## monoclinic Gd2SiO5
HISS results
computed maximum gap around the Fermi energy: 7.176 eV
computed HOMO-LUMO energy gap ΔEHL: 7.176 eV
largest local spin magnetic moment μ_spin: 6.938 μB
observed: band gap = 5.95 eV (monoclinic, single crystal)

## BaSi4O9 [P-6c2]
DSH results
computed maximum gap around the Fermi energy: 8.369 eV
computed HOMO-LUMO energy gap ΔEHL: 8.369 eV

## CdSnGeO5 [C2/c, #15], neutral vacant tin site, 32-site supercell
DD-PBE0 results
remark: doubtful
computed maximum gap around the Fermi energy: 1.621 eV

## GeBi2Te4 [R-3m, #166], tantalum atom occupying a germanium lattice site, 1 of 4 replaced
rVV10 results
remark: doubtful: the moment doesn't fit the electron count, so bands are partly filled on this k-mesh
computed maximum gap around the Fermi energy: 0.480 eV
computed HOMO-LUMO energy gap ΔEHL: 0.000 eV
observed: undoped GeBi2Te4 (R-3m): band gap = 0.23 eV

## monoclinic Ga2Se3, niobium atom occupying a gallium lattice site (site 2 of 2), 1 of 12 replaced
HSE06 results
computed maximum gap around the Fermi energy: 1.481 eV
computed HOMO-LUMO energy gap ΔEHL: 1.481 eV
total spin magnetic moment of the cell: 2 μB
largest local spin magnetic moment μ_spin: 1.280 μB
observed: undoped Ga2Se3 (β, Cc): band gap = 1.98 eV (300 K, indirect, optical absorption)

## Sn3GeSSe7 [P3m1, #156], neutral vacant selenium site (site 3 of 7), 48-site supercell
r2SCAN+D3(BJ) results
computed maximum gap around the Fermi energy: 0.353 eV
computed HOMO-LUMO energy gap ΔEHL: 0.000 eV

## CuInW2O8 [P2, #3], neutral vacant tungsten site (site 2 of 2), 24-site supercell
HSE12 results
remark: doubtful
computed maximum gap around the Fermi energy: 0.942 eV

## MgCu2SnTe4 [I-42m, #121], lead atom occupying a tin lattice site, 1 of 4 replaced
HSE06 results
computed maximum gap around the Fermi energy: 0.388 eV
computed HOMO-LUMO energy gap ΔEHL: 0.359 eV